## VCoGe (space group F-43m)
PBEsol results
calculated VBM–CBM gap: 0.68 eV

## B11 TiCu, +3% shear, axes [100] and [001]
r2SCAN results
near-Fermi-level density of states (DOS, window half-width ≈ 0.2 eV): 0.575 states/eV per atom
mean Fermi velocity ⟨v$_F$⟩: 3.876 10⁵ m/s
strain energy E$_s$: 3.586 meV atom⁻¹
τ: 2.678 GPa

## monoclinic Zn3STeSe (space group Cc)
LDA results
remark: doubtful: it includes the strain energy of another functional's geometry
E$_f$: -0.65 eV/atom

## rhombohedral In$_3$Al$_5$P$_6$As$_2$ (space group R3m)
r2SCAN results
density: 3.677 g/cc
average distance from each atom to its closest neighbor: 2.431 Å
lattice constant a: 4.016 Å
c lattice constant: 79.05 Å
average nearest-neighbor distance at the 4-coordinate As site: 2.491 Å

## tetragonal GeSi$_3$ (space group P$\bar{4}$m2), external pressure of 1.5 GPa
LDA results
calculated VBM–CBM gap: 0.20 eV

## trigonal K$_6$OPo$_2$ (space group P$\bar{3}$m1)
r2SCAN results
remark: without LO-TO splitting
highest Γ-point phonon frequency: 285 cm-1

## YHfN (space group P-6m2)
PBEsol results
near-Fermi-level density of states (DOS, window half-width ≈ 0.2 eV): 0.421 states/eV per atom
Hill-averaged shear modulus G$_H$: 76.54 GPa
Hill Young's modulus E$_H$: 189.7 GPa
elastic modulus C$_{11}$: 268.2 GPa
elastic modulus C$_{12}$: 75.88 GPa
elastic modulus C$_{13}$: 47.16 GPa

## monoclinic PdPtAuCu$_2$ (space group Cm), external pressure of 2.5 GPa
PBEsol results
near-Fermi-level density of states (DOS, window half-width ≈ 0.2 eV): 0.454 states/eV per atom

## trigonal SnSiGe$_2$ (space group P3m1), under uniaxial strain of +4.5% in the [1$\bar{1}$00] direction
LDA results
strain energy E$_s$: 16.11 meV atom⁻¹
applied uniaxial stress (σ > 0 for tension): 4.860 GPa

## CdGaAlSeS2Te (space group P1)
vdW-DF3-opt2 results
hole effective mass m$_h$* harmonically averaged over directions: 0.349 mₑ

## tetragonal LaLuCu$_2$O$_2$Te$_2$ (space group P4mm)
HSE06 results
remark: without LO-TO splitting
highest Γ-point phonon frequency: 455 cm-1

## rhombohedral BiGaSe$_3$ (space group R3m)
HSE06+D3(BJ) results
E$_f$: -0.45 eV/atom